Q: What does LDA give for AgAu (P4/nmm) (superlattice, 4/4 stacking)?
A: The density of states within about 0.4 eV of the Fermi level is 0.264 states/eV per atom.

Q: What does SOGGA give for cubic Laves phase ZrMn2?
A: The density of states within about 0.4 eV of the Fermi level is 1.222 states/eV per atom, the spin polarisation near the Fermi level is 27.18 %, the largest spin moment on one atom is 0.804 μB, the magnetocrystalline anisotropy (positive for an easy axis) is 0.000 meV/atom, the magnetocrystalline anisotropy per volume (positive for an easy axis) is 0.000 MJ/m³ and the orbital moment of the most magnetic element is -0.008 μB.

Task: estimate the BEEF-vdW result for L10 TiAl.
Answer: elastic constant C33 170.2 GPa, elastic constant C44 115.0 GPa, Poisson's ratio (Hill average) 0.247, longitudinal speed of sound in a polycrystal 7.375 km/s, transverse speed of sound in a polycrystal 4.276 km/s and elastic Debye temperature 558.8 K
Experimentally, TiAl (γ, P4/mmm) has a Poisson's ratio of 0.238.

Task: estimate the HSE06 result for ordered Hg0.5Cd0.5Se (I-42d).
Answer: hole mass (harmonic mean over directions) 0.145 m_e

Q: What does SCAN+rVV10 give for Mo2Ni3Pt3 (R-3m) (1 + 1 superlattice)?
A: The calculated band gap is 0.00 eV.

Task: estimate the LDA result for Zr2Cu2SnSiP2 (P-4m2).
Answer: density of states within about 0.4 eV of the Fermi level 0.208 states/eV per atom

Task: estimate the HSE06+D3(BJ) result for TiSnS4 (C2/m).
Answer: calculated band gap 0.54 eV

Q: What does MACE-MPA-0+D3(BJ) (machine-learned potential) give for CsTlNiSe2 (Imm2)?
A: The formation energy is -0.55 eV/atom.

Q: What does HISS give for Cu2Al3 (P-3m1)?
A: The volume is 14.6 Å³/atom.

Task: estimate the HSE06 result for Sr2La2CoRh (Amm2) (1 + 1 superlattice).
Answer: density of states within about 0.4 eV of the Fermi level 0.688 states/eV per atom

Q: What does HSE06 give for La2Au8InAg (P-4m2) (superlattice, 1/1 stacking)?
A: The formation energy is -0.51 eV/atom.

Q: What does GGA-PBEsol give for RbBaP (F-43m)?
A: The shear modulus (Hill average) is 10.02 GPa, the Young's modulus (Hill average) is 26.45 GPa, the elastic constant C11 is 46.44 GPa, the elastic constant C12 is 13.57 GPa, the elastic constant C44 is 7.11 GPa and the highest zone-centre vibration of the computed cell is 168.0 cm⁻¹.